crystal & theory & remark & result \\
\hline
an adatom of O on free-standing monolayer WSe2 (2H) under 4% biaxial tension & r2SCAN+rVV10 & - & favoured charge state q for E$_F$ in the middle of the gap 0.00 e \\
substitutional defect Br_Se in an unsupported 2H-MoSe$_2$ sheet one monolayer thick & HSE & a charge is only barely stable & favoured charge state q for E$_F$ in the middle of the gap 1 e; most positive stable charge state 1 e; most negative stable charge state -1 e \\
free-standing 1T-PtSe$_2$ monolayer with Re at the Pt site & rev-vdW-DF2 & - & favoured charge state q for E$_F$ in the middle of the gap 0.00 e \\
Re on Mo's site in free-standing monolayer 2H-MoS2 & rev-vdW-DF2 & - & favoured charge state q for E$_F$ in the middle of the gap 1 e \\
CH_S substitutional complex in monolayer 1T-SnS$_2$ without substrate & r2SCAN+rVV10 & a further charge may be stable & favoured charge state q for E$_F$ in the middle of the gap -1 e \\
substitutional defect Co_S in an unsupported 2H-WS$_2$ sheet one monolayer thick & rev-vdW-DF2 & - & favoured charge state q for E$_F$ in the middle of the gap 0.00 e \\
ruthenium adatom on free-standing monolayer hexagonal BN & dielectric-dependent range-separated hybrid r2SCAN & - & favoured charge state q for E$_F$ in the middle of the gap 0.00 e; most positive stable charge state 1 e; most negative stable charge state -1 e \\
free-standing 1T-HfS$_2$ monolayer with Cr at the Hf site & r2SCAN+rVV10 & - & favoured charge state q for E$_F$ in the middle of the gap -1 e \\
C_Se in a penta-PdSe$_2$ single layer without substrate & HSE & a charge is only barely stable & favoured charge state q for E$_F$ in the middle of the gap 0.00 e; most positive stable charge state 0.00 e; most negative stable charge state -1 e \\
Si on an inner site of N in free-standing monolayer WSi2N4 & rev-vdW-DF2 & - & favoured charge state q for E$_F$ in the middle of the gap -1 e \\
an adatom of Fe on free-standing monolayer phosphorene & HSE & - & favoured charge state q for E$_F$ in the middle of the gap 0.00 e; most positive stable charge state 1 e; most negative stable charge state 0.00 e \\
N on Sb's site in free-standing monolayer antimonene (buckled honeycomb) & HSE & - & favoured charge state q for E$_F$ in the middle of the gap 0.00 e; one and only stable charge state 0.00 e \\
Au adsorbed on free-standing monolayer 1T-SnSe$_2$ & dielectric-dependent range-separated hybrid r2SCAN & - & favoured charge state q for E$_F$ in the middle of the gap 1 e; most positive stable charge state 1 e; most negative stable charge state -1 e \\
N_Te defect in a free-standing GaTe monolayer & dielectric-dependent range-separated hybrid r2SCAN & a charge is only barely stable & favoured charge state q for E$_F$ in the middle of the gap -1 e; most positive stable charge state 1 e; most negative stable charge state -1 e \\
cobalt ad-atom on a single freestanding sheet of 2H-phase MoTe$_2$ & rev-vdW-DF2 & - & favoured charge state q for E$_F$ in the middle of the gap 0.00 e \\
P on S's site in free-standing monolayer GaS & HSE & a charge is only barely stable & favoured charge state q for E$_F$ in the middle of the gap -1 e; most positive stable charge state 1 e; most negative stable charge state -1 e \\
substitutional Se on the S site of freestanding single-layer Janus MoSSe (2H phase) & rev-vdW-DF2 & - & favoured charge state q for E$_F$ in the middle of the gap 0.00 e \\
H adatom defect in free-standing monolayer GaSe & r2SCAN+rVV10 & - & favoured charge state q for E$_F$ in the middle of the gap 1 e \\
adatom of Cl on free-standing puckered monolayer GeS & r2SCAN+rVV10 & - & favoured charge state q for E$_F$ in the middle of the gap -1 e \\
Cl adsorbed on free-standing monolayer 1T-ZrSe$_2$ & dielectric-dependent range-separated hybrid r2SCAN & - & favoured charge state q for E$_F$ in the middle of the gap -1 e; most positive stable charge state 1 e; most negative stable charge state -1 e \\
(CH)_Se substitutional defect in an isolated InSe monolayer & rev-vdW-DF2 & - & favoured charge state q for E$_F$ in the middle of the gap -1 e \\